Calculated properties

Within r2SCAN+rVV10, Ti3Al(10-10) grown on monoclinic Al2O3(100) (remark: this method failed a lab check: work of separation) is found to have a work of interfacial separation of 1.42 J/m2.

Within r2SCAN+rVV10 with HSE06 band edges, TiSe2(0001) on NaI(100) (remark: this method failed a lab check: a barrier's change between two metals on one substrate) is found to have an n-type Schottky barrier height of 3.82 eV and a p-type Schottky barrier height of 0.645 eV.

Si(110) contacted by CoSi2 was studied in DFT (r2SCAN), where its interfacial energy per unit area (γ_int) equals 1.08 J/m2.

YH2(111) grown on NiSi2(111) was studied in r2SCAN+rVV10, where its work of interfacial separation equals 2.70 J/m2, its minimum interfacial distance equals 3.04 Å and its work function difference (YH2 minus NiSi2) equals -1.83 eV.